DFT results

PBEsol run on Hf4MgN5 (I4/m), wavelength: 633, thickness: 10 finished: redness a* = -7, yellowness b* = 47, chroma C* = 47, share of sunlight that a flat surface absorbs = 33 %, transmittance of daylight through a film 10 nm thick = 66 %, width of the hyperbolic range of photon energy = 0.00 eV